DFT results

B3LYP-D4/C-PCM with no outer waters run on aqueous [Ga(C6H15NO3)(H2O)5]³⁺, octahedral, singlet, ligand bound by 1 alcohol O, protonated at alcohol O ×2 and amine N; ligand, in any protonation state: triethanolamine finished: interatomic distance between Ga and the ligand's alcohol O = 1.850 angstrom, length of the shortest Ga–OH₂ bond = 2.002 angstrom, length of the longest gallium–water bond = 2.059 angstrom